[DFT-PBE] ordered Ge₀.₂₅Si₀.₇₅O₂ (Cmmm, No. 65), neutral interstitial oxygen, 24-site supercell: largest shift of a host atom = 0.694 Å
[DFT-PBEsol] Y₃Hf₃CoHg₂ (Amm2, No. 38), neutral yttrium-on-hafnium antisite (next to 2 Co), 27-site supercell: largest shift of a host atom = 0.158 Å
[DFT-PBEsol] BaB₆ (R-3m, No. 166), neutral oxygen at an interstitial site, +3% biaxial strain in the (111) plane, 28-atom supercell: largest shift of a host atom = 0.379 Å
[DFT-r2SCAN] B8 MgTe, neutral oxygen at an interstitial site, 48-site supercell: largest shift of a host atom = 0.850 Å
[r2SCAN+D3(BJ)] HfZrS₂Te₂ (Pm, No. 6), neutral hydrogen at an interstitial site, 24-site supercell: largest shift of a host atom = 0.135 Å
[PBE+D3(BJ)] arsenolamprite (As), neutral interstitial arsenic, 24-site supercell: largest shift of a host atom = 1.422 Å
[DFT-PBE] GaBBi₂ (P3m1, No. 156), neutral interstitial gallium, 36-site supercell: largest shift of a host atom = 0.155 Å
[DFT-PBE] AlAs, neutral interstitial aluminum, 32-site supercell: largest shift of a host atom = 0.152 Å
[DFT-r2SCAN] pyrochlore In₂Ge₂O₇, neutral copper at an interstitial site, 44-site supercell: largest shift of a host atom = 0.323 Å
[DFT-PBE] GeSi2 (Imm2), neutral Cu interstitial, 30-atom cell: largest shift of a host atom = 0.057 Å
[DFT-PBE] TiTaNbC₃ (P3m1, No. 156), neutral nitrogen at an interstitial site, 24-site supercell: largest shift of a host atom = 0.169 Å
[PBE+D3(BJ)] Bi2SO5 (Aem2), neutral O interstitial, 32-atom cell: largest shift of a host atom = 0.446 Å
[DFT-PBE] AlCu (P-6m2, No. 187), neutral boron at an interstitial site, 36-site supercell: largest shift of a host atom = 0.408 Å
[DFT-PBEsol] Ca₃Ag₃As₂P (P31m, No. 157), neutral interstitial silver, 27-site supercell: largest shift of a host atom = 1.071 Å
[DFT-r2SCAN] TiNi3-type ThPd₃ (P6₃/mmc, No. 194), neutral hydrogen at an interstitial site, 32-site supercell: largest shift of a host atom = 0.086 Å
[DFT-PBE] AlBN2 (R3m), neutral N vacancy (next to 1 B), 28-atom cell: largest shift of a host atom = 0.252 Å